At the SCAN+rVV10 level, a neutral Hf-on-Ni antisite defect (Hf_Ni) in Hf4NiGe in I422 (24-atom cell) shows a density of states within about 0.4 eV of the Fermi level of 0.979 states/eV per atom.
At the HSEsol level, substitutional I on the Se site (I_Se) (next to 1 Nb and 2 Zr) in a sheet of Zr2NbSe6 (1 in 18) (remark: doubtful: the cells may differ in a second way, such as a distortion that only some of them made, so their differences needn't come from the stated change) shows a density of states within about 0.4 eV of the Fermi level of 0.324 states/eV per atom.
According to DFT-LDA, substitutional P on the Se site (P_Se) (site 4 of 4) in HfZr2TaSe8 in C2/m (1 in 16) has a density of states within about 0.4 eV of the Fermi level of 0.342 states/eV per atom.
According to rMS-RPBEl, a neutral Nb vacancy (site 2 of 2) in Nb2WMoSe8 in P3m1 (36-atom cell) has a density of states within about 0.4 eV of the Fermi level of 0.371 states/eV per atom.
At the r2SCAN meta-GGA level, a neutral Mg vacancy in Mg2Ag5Cu in Pbam (32-atom cell) shows a density of states within about 0.4 eV of the Fermi level of 0.282 states/eV per atom.
At the TM level, V substituting for Zr in AlB2-type ZrB2 in P6/mmm (1 in 8) shows a density of states within about 0.4 eV of the Fermi level of 0.178 states/eV per atom.
According to N12, substitutional Ge on the Sn site (Ge_Sn) (site 1 of 3) in Sn3Si11C2 in P3m1 (1 in 9) has a density of states within about 0.4 eV of the Fermi level of 0.097 states/eV per atom.
According to r2SCAN meta-GGA, a neutral C vacancy (V_C) (site 2 of 2) in W4C3 in I4/mmm (35-atom cell) has a density of states within about 0.4 eV of the Fermi level of 0.397 states/eV per atom.
According to rev-vdW-DF2, L12 PdCu3 in Pm-3m has a density of states within about 0.4 eV of the Fermi level of 0.380 states/eV per atom.
According to optPBE-vdW, B substituting for C in Hf4C2AsTe in P-6m2 (1 in 8) has a density of states within about 0.4 eV of the Fermi level of 0.393 states/eV per atom.
According to DFT (PBEsol), substitutional Ag on the Pt site (Ag_Pt) in Nb2Mn3Pt in R-3m (1 in 4) has a density of states within about 0.4 eV of the Fermi level of 1.120 states/eV per atom.
According to HSE06 hybrid DFT, substitutional Zn on the Ga site (Zn_Ga) (8-fold site) in La2Pt4PdGa3 in C222 (1 in 9) has a density of states within about 0.4 eV of the Fermi level of 0.358 states/eV per atom.